{"formula": "trigonal BaZnOTe", "sg": "P3m1", "xc": "r2SCAN+rVV10", "nearest neighbours (Zn–O) [Å]": 1.89, "nearest neighbours (Ba–O) [Å]": 2.57, "nearest neighbours (Zn–Te) [Å]": 2.68}
{"formula": "monoclinic MgGe2VO6", "sg": "P2_1/c", "xc": "r2SCAN+U", "nearest neighbours (Ge–O) [Å]": 1.71, "nearest neighbours (Mg–O) [Å]": 2.00, "nearest neighbours (V–O) [Å]": 2.08}
{"formula": "monoclinic Pb2CeF8", "sg": "C2/m", "xc": "r2SCAN+rVV10", "nearest neighbours (Ce–F) [Å]": 2.19, "nearest neighbours (Pb–F) [Å]": 2.35}
{"formula": "cubic RbUS3", "sg": "Pm-3m", "xc": "r2SCAN+rVV10", "nearest neighbours (U–S) [Å]": 2.59, "nearest neighbours (Rb–S) [Å]": 3.67}
{"formula": "triclinic Dy6CrSi2S14", "sg": "P1", "xc": "DFT (r2SCAN)", "nearest neighbours (Si–S) [Å]": 2.10, "nearest neighbours (Cr–S) [Å]": 2.46, "nearest neighbours (Dy–S) [Å]": 2.70}
{"formula": "monoclinic C14H8Cl2CuO4", "sg": "P2_1/c", "xc": "r2SCAN+rVV10", "nearest neighbours (H–C) [Å]": 1.08, "nearest neighbours (C–O) [Å]": 1.25, "nearest neighbours (C–C) [Å]": 1.37, "nearest neighbours (C–Cl) [Å]": 1.74, "nearest neighbours (Cu–O) [Å]": 1.91}
{"formula": "rhombohedral Na3Sc3USe8", "sg": "R-3m", "xc": "r2SCAN+rVV10", "nearest neighbours (Sc–Se) [Å]": 2.72, "nearest neighbours (U–Se) [Å]": 2.83, "nearest neighbours (Na–Se) [Å]": 2.97}
{"formula": "monoclinic NpHI6", "sg": "C2/m", "xc": "r2SCAN+rVV10", "nearest neighbours (H–I) [Å]": 1.91, "nearest neighbours (Np–I) [Å]": 2.88}
{"formula": "rhombohedral ZrV(PO4)3", "sg": "R3c", "xc": "DFT (r2SCAN)", "nearest neighbours (P–O) [Å]": 1.50, "nearest neighbours (V–O) [Å]": 1.81, "nearest neighbours (Zr–O) [Å]": 2.05}
{"formula": "tetragonal TbB2C2", "sg": "P4/mbm", "xc": "DFT (r2SCAN)", "nearest neighbours (B–C) [Å]": 1.52, "nearest neighbours (Tb–C) [Å]": 2.69}
{"formula": "Ta3Nb2Ir", "sg": "Cmmm", "xc": "DFT (r2SCAN)", "nearest neighbours (Ta–Ir) [Å]": 2.80, "nearest neighbours (Ta–Nb) [Å]": 2.80}
{"formula": "orthorhombic Ru3B", "sg": "Cmcm", "xc": "DFT (r2SCAN)", "nearest neighbours (Ru–B) [Å]": 2.16}
{"formula": "orthorhombic Rb2PdP2", "sg": "Cmcm", "xc": "r2SCAN+rVV10", "nearest neighbours (P–P) [Å]": 2.17, "nearest neighbours (Pd–P) [Å]": 2.41, "nearest neighbours (Rb–Pd) [Å]": 3.39, "nearest neighbours (Rb–P) [Å]": 3.40}
{"formula": "orthorhombic Pd3Sb", "sg": "Pmmn", "xc": "DFT (r2SCAN)", "nearest neighbours (Pd–Sb) [Å]": 2.78, "nearest neighbours (Pd–Pd) [Å]": 2.81}
{"formula": "monoclinic K2CaHgF6", "sg": "P2_1/c", "xc": "DFT (r2SCAN)", "nearest neighbours (Ca–F) [Å]": 2.24, "nearest neighbours (Hg–F) [Å]": 2.30, "nearest neighbours (K–F) [Å]": 2.64}
{"formula": "orthorhombic Ba2PdBi3", "sg": "Pmm2", "xc": "r2SCAN+rVV10", "nearest neighbours (Pd–Bi) [Å]": 2.70, "nearest neighbours (Bi–Bi) [Å]": 3.11, "nearest neighbours (Ba–Bi) [Å]": 3.56, "nearest neighbours (Ba–Pd) [Å]": 3.57}
{"formula": "triclinic RbCoF4", "sg": "P-1", "xc": "r2SCAN+U", "nearest neighbours (Co–F) [Å]": 1.80, "nearest neighbours (Rb–F) [Å]": 2.87}
{"formula": "Sr3ScAs3", "sg": "Cmce", "xc": "r2SCAN+rVV10", "nearest neighbours (Sc–As) [Å]": 2.58, "nearest neighbours (Sr–As) [Å]": 3.08}
{"formula": "LuCmV2O8", "sg": "I-4m2", "xc": "DFT (r2SCAN)", "nearest neighbours (V–O) [Å]": 1.71, "nearest neighbours (Lu–O) [Å]": 2.29, "nearest neighbours (Cm–O) [Å]": 2.34}
{"formula": "La2MgRh3Ga4", "sg": "P-4m2", "xc": "DFT (r2SCAN)", "nearest neighbours (Rh–Ga) [Å]": 2.53, "nearest neighbours (Mg–Ga) [Å]": 2.63, "nearest neighbours (La–Rh) [Å]": 3.18}
{"formula": "monoclinic RbBeInBr4", "sg": "P2_1/m", "xc": "r2SCAN+rVV10", "nearest neighbours (Be–Br) [Å]": 2.18, "nearest neighbours (In–Br) [Å]": 3.22, "nearest neighbours (Rb–Br) [Å]": 3.34}
{"formula": "W5P4", "sg": "I4/m", "xc": "DFT (r2SCAN)", "nearest neighbours (W–P) [Å]": 2.39}
{"formula": "tetragonal Mg30NiMnO32", "sg": "P4/mmm", "xc": "r2SCAN+U", "nearest neighbours (Mg–O) [Å]": 2.05, "nearest neighbours (Ni–O) [Å]": 2.11, "nearest neighbours (Mn–O) [Å]": 2.16}
{"formula": "orthorhombic RhPdP", "sg": "Pnma", "xc": "DFT (r2SCAN)", "nearest neighbours (Rh–P) [Å]": 2.27, "nearest neighbours (Pd–P) [Å]": 2.39}